Simulation summary

1. NaCaLuH6 [P-6]: mBEEF computed band gap 3.75 eV
2. PdCo2InSb [P3m1, #156]: PBEsol volumetric mass density 9.635 g/cm³, average nearest-neighbor distance ⟨dNN⟩ 2.530 angstrom, a 4.151 angstrom, lattice constant c 5.322 angstrom, mean distance d_avg of the 11 nearest atoms from the Co site 2.655 angstrom